Calculated properties

Ta substituting for one Si atom at a depth of 1.5 Å in Si-terminated IrSi(011), axes b < a < c | RPBE on rescaled rev-vdW-DF2 geometries (remark: the same calculation in rev-vdW-DF2 missed its lab check on pure metals; a whole plane shifted sideways, so it may depend on the slab's size) | formation energy of substitutional Ta on the Si site (referenced to the elemental solids): 1.00 eV
Pd(100) slab with a single Zn-for-Pd substitution at 3.9 Å depth | rev-vdW-DF2 (remark: this method missed its lab check on pure metals) | formation energy of substitutional Zn on the Pd site (referenced to the elemental solids): -1.47 eV
In in place of one Al atom 5.5 Å below the Al-terminated γ-TiAl(110) surface, indices of the four-atom cell | RPBE on rescaled rev-vdW-DF2 geometries (remark: the same calculation in rev-vdW-DF2 missed its lab check on pure metals) | ΔE_sub (In from InH3(g) − 3/2 H2(g), Al to Al(s)): -0.99 eV
single substitutional B impurity in the surface plane of Ru(0001) | r2SCAN+rVV10 on rescaled rev-vdW-DF2 geometries (remark: the same calculation in rev-vdW-DF2 missed its lab check on pure metals) | ΔE_sub (B from BH3(g) − 3/2 H2(g), Ru to Ru(s)): -0.43 eV | segregation energy relative to the equivalent site 4.2 Å below the surface (negative if this site is favored): -1.51 eV
Hf substituting for one Al atom at a depth of 4.2 Å in Al/Ni-terminated NiAl(110) | r2SCAN+rVV10 on rescaled rev-vdW-DF2 geometries (remark: the same calculation in rev-vdW-DF2 missed its lab check on pure metals) | formation energy of substitutional Hf on the Al site (referenced to the elemental solids): 0.90 eV
Si in place of one Ir atom 2.2 Å below the stepped Ir(211) surface | rev-vdW-DF2 (remark: this method missed its lab check on pure metals) | formation energy of substitutional Si on the Ir site (referenced to the elemental solids): -0.73 eV | segregation energy relative to the equivalent site 4.6 Å below the surface (negative if this site is favored): -0.55 eV
F in place of one Si atom in the top plane of the Si/Ti-terminated C54-TiSi2(131) surface, axes a < b < c, F relaxes off the site | r2SCAN+rVV10 on rescaled rev-vdW-DF2 geometries (remark: the same calculation in rev-vdW-DF2 missed its lab check on pure metals) | reaction energy for substituting F for Si, consuming HF(g) and yielding ½ H2(g) and Si(s): -1.75 eV | segregation energy relative to the equivalent site 4.6 Å below the surface (negative if this site is favored): -3.59 eV
I substituting for one Rh atom in the outermost plane of stepped Rh(211), I relaxes off the site | rev-vdW-DF2 (remark: this method missed its lab check on pure metals) | reaction energy for substituting I for Rh, consuming HI(g) and yielding ½ H2(g) and Rh(s): -2.16 eV | segregation energy relative to the equivalent site 4.5 Å below the surface (negative if this site is favored): -4.51 eV
Si on Ti's site in amorphous Ti47N33O20, mean over sites | DFT (r2SCAN) (remark: not checked against measurements; a learned potential made the glass) | substitution energy with bulk Si and bulk Ti as reference states: 3.24 eV
La on Ta's site in amorphous Ta36Si14N50, mean over sites | DFT (r2SCAN) (remark: not checked against measurements; a learned potential made the glass; only 1 site gave a value) | substitution energy with bulk La and bulk Ta as reference states: -1.01 eV
one Hf atom filling a single Mo vacancy 2.4 Å beneath the Si-terminated (110) facet of Mo3Si | r2SCAN+rVV10 on rescaled rev-vdW-DF2 geometries (remark: the same calculation in rev-vdW-DF2 missed its lab check on pure metals) | formation energy of substitutional Hf on the Mo site (referenced to the elemental solids): 0.06 eV | segregation energy relative to the equivalent site 4.1 Å below the surface (negative if this site is favored): 0.22 eV
single substitutional Pt impurity in the surface plane of Cu(100) | BEEF-vdW on rescaled rev-vdW-DF2 geometries (remark: the same calculation in rev-vdW-DF2 missed its lab check on pure metals) | formation energy of substitutional Pt on the Cu site (referenced to the elemental solids): -0.39 eV | segregation energy relative to the equivalent site 5.4 Å below the surface (negative if this site is favored): 0.20 eV